Q: What does r²SCAN on r²SCAN+rVV10 geometries give for the reaction Si-C + NH3 → Si-NH2 + H-C of one molecule with one Si-C bond in a-SiCN:H with 39 at.% H (modeled as Si36N22C28H54) (single typical site: bond length 1.9 Å, Si under attack with 1 N and 3 C neighbors, departing C with 1 H and 3 Si neighbors and angles to the bond of 104°, 110° and 121°) (remark: not checked against measurements; the glass is a bond-switching model)?
A: The energy of the unreacted molecule adjacent to the bond vs. the isolated molecule and guest-free glass is 0.39 eV.

Task: estimate the r²SCAN on r²SCAN+rVV10 geometries result for the reaction Si-O + HCl → Si-Cl + H-O of one molecule with one Si-O bond in organosilica glass (SiCOH) with Si:CH3 = 3:2 (model composition Si27C18O45H54) (one bond chosen for a low TS, 1.63 Å long, coordination 3 O + 1 C at the attacked Si and 2 Si at the leaving O, angle at that O 140°) (remark: not checked against measurements; the glass is a bond-switching model).
Answer: energy of the unreacted molecule adjacent to the bond vs. the isolated molecule and guest-free glass -0.16 eV

Task: estimate the rev-vdW-DF2 on r²SCAN+rVV10 geometries result for the reaction Si-Si + H2 → Si-H + H-Si of one molecule with one Si-Si bond in hydrogenated amorphous silicon carbide (SiC:H) with 42% H (modelled as Si40C44H60) (at one 2.49 Å bond picked for a low product, with the attacked Si bonded to 3 C and 1 Si, and the leaving Si to 1 H, 2 C and 1 Si at angles of 96°, 107° and 119° to the bond) (remark: not checked against measurements; the glass is a bond-switching model).
Answer: energy of the unreacted molecule adjacent to the bond vs. the isolated molecule and guest-free glass 1.21 eV

Q: What does r²SCAN+rVV10 give for the reaction Si-C + H2 → Si-H + H-C of one molecule with one Si-C bond in amorphous SiOCN containing 11 atomic percent hydrogen (modeled as Si40O40N18C10H14) (single representative site, bond length 1.84 Å, nearest neighbors 1 O, 2 N and 1 C for the attacked Si and 2 H and 2 Si for the leaving C, whose other bonds lie at 106°, 113° and 114° to the breaking bond) (remark: not checked against measurements; the glass is a bond-switching model)?
A: The energy of the unreacted molecule adjacent to the bond vs. the isolated molecule and guest-free glass is -0.13 eV.

Q: What does rev-vdW-DF2 on r²SCAN+rVV10 geometries give for the reaction Si-O + HF → Si-F + H-O of one molecule with one Si-O bond in non-crystalline Si2N2O (scission of a representative 1.61 Å bond, with 3 O and 1 N around the attacked silicon and 2 Si subtending 122° at the leaving oxygen) (remark: not checked against measurements; a learned potential made the glass)?
A: The energy of the unreacted molecule adjacent to the bond vs. the isolated molecule and guest-free glass is -0.29 eV.